First-principles data

Within r2SCAN+rVV10, the band of the Hf-O stretch of O bonded to C and Hf (mixed with the motion of the slab's own bonds; one mode per cell) at the reacting site after the step O-H* + Hf(OMe)4 → O-Hf(OMe)3* + MeOH on hydroxylated α-Al2O3(0001), with 15.3 bridging OH per nm² (1.4 nm² cell) (remark: not checked against measurements; the product may have lower forms; less sure, as it couples to atoms that were held) is found to have an out-of-plane IR intensity per cell of 7.9 km/mol. The band of the O-H stretch of hydrogen-bonded OH bonded to Hf and Si (one mode per cell) at the reacting site before the step O-HfCl3* + NH3 → O-HfCl2(NH2)* + HCl (earlier: HfCl4 binds at O-H and loses Cl as HCl) on SiO2(101) (α-cristobalite, 4.9 single silanols/nm²) (computational cell 1.6 nm² in area) was studied in r2SCAN+rVV10 (remark: not checked against measurements), where its out-of-plane IR intensity per cell equals 0.5 km/mol. The band of the Si-H stretch of SiH bonded to three Si (2 modes per cell) at the reacting site after the step Cl* + H* → HCl(g) (at two bonded surface atoms (Si-Cl and Ge-H)) on Si(110) surface with all other sites capped by H (computational cell 1.3 nm² in area) was studied in GGA-PBEsol (remark: not checked against measurements; the product may have lower forms), where its out-of-plane IR intensity per cell equals 18 km/mol. The band of the antisymmetric C-H stretch of CH3 bonded to C (2 modes per cell) at the reacting site after the step O-H* + ZnEt2 → O-ZnEt* + C2H6 on hydroxylated monoclinic HfO2(-111) with terminal and bridging OH densities of 2.3 and 2.3 nm⁻² respectively (computational cell 1.3 nm² in area) was studied in rev-vdW-DF2 (remark: not checked against measurements; the product may have lower forms), where its out-of-plane IR intensity per cell equals 38 km/mol. The band of the symmetric C-H stretch of CH3 bonded to N (4 modes per cell) at the reacting site after the step N-H* + Hf(NMe2)4 → N-Hf(NMe2)3* + HNMe2 on β-Si3N4(0001) covered with NH2 (6.0 nm⁻²) and NH (6.0 nm⁻²) (computational cell 1.5 nm² in area) was studied in GGA-PBEsol (remark: not checked against measurements; the product may have lower forms), where its out-of-plane IR intensity per cell equals 64 km/mol.